First-principles data

DFT-PBEsol predicts that sulfur at the (101̄2)[12̄10] symmetric tilt grain boundary in hcp ruthenium (solute coverage of one atom per 0.69 nm²) (remark: only its sign in r2SCAN was checked against measurements) has a Rice-Wang change in the work of separation per solute atom (negative if embrittling) (solute at its most stable site on either fracture surface) of -3.16 eV.
rev-vdW-DF2//r²SCAN+rVV10 gives the etch step (*O)SiF3 + HBr(g) → *OH + SiBrF3(g) (HBr breaking the last Si-O back bond; once the site has reacted with 2 HF) on amorphous SiO₂ with a surface OH concentration of 4.1 × 10¹⁴ cm⁻² (Si site with initial Si-F bond lengths of 1.56, 1.57 and 1.57 Å and Si-O of 1.60 Å, cleavage of the 1.60 Å bond, 1.45 nm² surface cell) (remark: not checked against measurements; one patch of a glass that a learned potential made; one site of one small amorphous model; the surface is metastable, as it has a lower form) an adsorption energy before reaction (negative if bound) of -0.36 eV, a reaction energy (from the separated reactants to the separated products) of 0.50 eV, a reaction energy (from the separated reactants to the separated products, at the best site found) of 0.32 eV and a reaction energy (from the separated reactants to the adsorbed products, before desorption) of 0.14 eV.
r²SCAN+rVV10 predicts that the reaction Al-N + HF → Al-F + H-N of one molecule with one Al-N bond in AlN (amorphous) (for one 1.9 Å Al–N linkage taken as typical, its attacked Al having 4 bonds to N and its outgoing N bridging 4 Al at 112°, 116° and 121° to the linkage) (remark: this method missed its lab check on reaction energies; a learned potential made the glass; other bonds change too; the search is unsure in glasses with a metal; the molecule falls apart with no barrier; the attacked bond doesn't fully break) has a reaction energy (from the free gas and the empty glass, negative if favourable) of 0.24 eV.
r²SCAN with HSE06 band edges + a polaron self-interaction correction gives a Fᵢ center in wurtzite gallium(III) nitride (space group P6₃mc) (under the most favourable growth conditions for the dopant, Δμ_F = -3.79 eV relative to the elemental phase) (remark: a lower state may be missing; not checked against measurements) a formation energy with Fermi level at valence band top (charge 0) of 4.93 eV.
rev-vdW-DF2//r²SCAN+rVV10 predicts that the ligand transfer F* + GeCl4 → Cl* + GeFCl3, which hands Cl to a top Al atom (originally bonded to 3 O and 3 F) on fluorinated α-Al2O3(0001), with 15.3 F per nm² (1.37 nm² cell) (remark: not checked against measurements; a surface atom is also pulled from its site; the product has a lower form) has a reaction energy (from the separated reactants to the separated products) of 2.62 eV and a desorption energy of the gaseous product of 0.58 eV.
r²SCAN-D4/SMD//B3LYP-D4 gives the aqueous cleavage of the Si-O bond of Si(OH)3-OGe(OH)3 (a cluster model of SiGe's oxide) by water (helped by H3PO4) (3 further explicit waters, etchant at 1 mol/L, an alternative to the lowest path found, associative path) (remark: this method missed its lab check) a Gibbs energy barrier at 25 °C (largest rise from the reactants or any minimum reached first) of 66.0 kJ/mol.
LAK on r²SCAN geometries predicts that a Ga atom (bonded to 4 O; 2.66 Å from the defect) at interstitial H (charge +1; as a hydroxyl; nearest metals In at 2.4 Å, Zn at 2.5 Å, Zn at 2.6 Å, In at 2.6 Å and Ga at 2.7 Å) in a-InGaZnO₄ (remark: such values missed their lab check; a learned potential made the glass) has a quadrupole coupling C_Q of ⁷¹Ga of -10.5 MHz.
PBE0-D3(BJ) on r²SCAN+rVV10 geometries gives the reaction Si-O + H2O → Si-OH + H-O of one molecule with one Si-O bond in ZrSiO₄ (amorphous) (for one 1.67 Å Si–O bond chosen for a low-energy transition state, attacked Si bonded to 4 O, leaving O bonded to 1 Si and 2 Zr at 98° and 105° to that bond) (remark: not checked against measurements; a learned potential made the glass; other bonds change too; the search is unsure in glasses with a metal) an energy of the molecule beside the bond before it reacts (relative to the free gas and the empty glass) of -0.66 eV.
ωB97X-D3(BJ) predicts that gaseous NHCl⁺ (triplet, cation of: chlorohydridonitrogen) (remark: a ground state's spin is unsure) has a harmonic wavenumber (mode 1 of 3 in ascending order) of 840 cm-1, a harmonic wavenumber (mode 2 of 3 in ascending order) of 1106 cm-1 and a harmonic wavenumber (mode 3 of 3 in ascending order) of 3381 cm-1.
r²SCAN+rVV10 predicts that B4 Al₀.₇₅Sc₀.₂₅N with 8.33% P occupancy of the anion site (stress-free, Al₃₆Sc₁₂P₄N₄₄ SQS supercell, one configuration) has an effective coordination number of P of 4.2 and a mean bond length of P of 2.362 Å.
rev-vdW-DF2 predicts that SiH₃N(CH₃)₂(ads) on W(110) (remark: this method missed its lab check) has an adsorption energy (negative if bound) of -3.28 eV and a formation energy (against CH4(g), NH3(g), SiH4(g) and H2(g)) of -1.66 eV.
transition-state theory on r²SCAN+rVV10 predicts that the reaction Ru(tmm)(CO)3 → Ru(tmm)(CO)2* + CO (Ru(tmm)(CO)3 = tricarbonyl(trimethylenemethane)ruthenium) at a full inhibitor layer of trimethoxy(propyl)silane (bound by Si(nPr)(OMe)3 + H* → SiC5H13O2* + CH4O; 2.0 per nm²), less one molecule per cell, on amorphous TiO2 with 4.1 OH per nm² (1.46 nm² cell, gas at 10 Pa) (remark: not checked against measurements; an unconfirmed saddle; one patch of a glass that a learned potential made; with estimated vibrations) has a log10 of the prefactor of the reaction from the adsorbed state in s⁻¹ (250 °C) of 12.7 and a log10 of the rate constant of the reaction from the adsorbed state in s⁻¹ (250 °C) of -6.7.